{"formula": "the transition state for diffusion of F into the Si-terminated C54-TiSi2(111) surface", "case": "axes a < b < c, 1.5 F atoms/nm², between its most stable site on the surface and that up to 2.15 Å deep", "xc": "rev-vdW-DF2", "remark": "the clean surface is partly reconstructed", "vertical offset of F above the highest atoms of the clean substrate [Å]": -1.66, "r(F–nearest Ti) [Å]": 1.97, "r(F–nearest Si) [Å]": 2.01, "Bader charge of the fluorine atom [e]": -0.90}
{"formula": "F adsorbed on Ni/Si-terminated NiSi(111)", "case": "axes b < a < c, 1.3 F atoms/nm², most stable site", "xc": "rev-vdW-DF2", "vertical offset of F above the highest atoms of the clean substrate [Å]": 1.59, "r(F–nearest Si) [Å]": 1.63, "Bader charge of the fluorine atom [e]": -0.85}